According to rev-vdW-DF2//r²SCAN+rVV10, the reaction O-H* + MoOCl4 → O-MoOCl3* + HCl at a full inhibitor layer of ethanol (bound by EtOH + OH* → C2H5O* + H2O; 5.4 per nm²) on OH-terminated amorphous Al2O3 (7.2 OH nm⁻²) (simulation cell cross-section 1.11 nm²) (remark: not checked against measurements; an unconfirmed saddle; one patch of a glass that a learned potential made; the slab has a lower form) has a TS energy relative to separated reactants of 0.19 eV, an activation barrier from the adsorbed state of 0.68 eV and a shift of the transition-state energy by the inhibitor, inhibited less uninhibited surface, each at its best site of 1.18 eV. At the ωB97M-V//r²SCAN+rVV10 level, the reaction O-H* + Hf(NMe2)4 → O-Hf(NMe2)3* + HNMe2 (Hf(NMe2)4 = tetrakis(dimethylamido)hafnium) at a full inhibitor layer of 2,2,6,6-tetramethyl-3,5-heptanedione (enol) (bound by Hthd + OH* → C11H19O2* + H2O; 1.4 per nm²), less one molecule per cell, on amorphous SiO2 with 4.1 OH per nm² (1.45 nm² cell) (remark: not checked against measurements; from a constrained structure, not a true saddle; one patch of a glass that a learned potential made; the slab has a lower form) shows a TS energy relative to separated reactants of -1.06 eV and an activation barrier from the adsorbed state of 0.25 eV. At the HSE06-D3(BJ)//r²SCAN+rVV10 level, the reaction Ru(tmm)(CO)3 → Ru(tmm)(CO)2* + CO (Ru(tmm)(CO)3 = tricarbonyl(trimethylenemethane)ruthenium) at a full inhibitor layer of bis(dimethylamino)dimethylsilane (bound by SiMe2(NMe2)2 + H* → SiC4H12N* + C2H7N; 2.0 per nm²) on OH-terminated amorphous TiO2 (4.1 OH nm⁻²) (simulation cell cross-section 1.46 nm²) (remark: not checked against measurements; one patch of a glass that a learned potential made) shows a TS energy relative to separated reactants of 1.41 eV, an activation barrier from the adsorbed state of 2.08 eV, a shift of the transition-state energy by the inhibitor, inhibited less uninhibited surface, each at its best site of 0.60 eV, a ΔE_r for forming the adsorbed products from the non-interacting reactants of 1.11 eV and a net reaction energy with reactants and products at infinite separation of 1.29 eV. According to optB88-vdW//r²SCAN+rVV10, the reaction Hf(NMe2)4 → Hf(NMe2)3* + NMe2* (Hf(NMe2)4 = tetrakis(dimethylamido)hafnium) at a full inhibitor layer of methanesulfonic acid (bound by MeSO3H → CH3SO3* + ½ H2; 5.7 per nm²), less one molecule per cell, on pristine Ru(0001) (simulation cell cross-section 1.57 nm²) (remark: not checked against measurements; from a constrained structure, not a true saddle) has a TS energy relative to separated reactants of 3.13 eV, an activation barrier from the adsorbed state of 4.69 eV and a shift of the transition-state energy by the inhibitor, inhibited less uninhibited surface, each at its best site of 5.69 eV.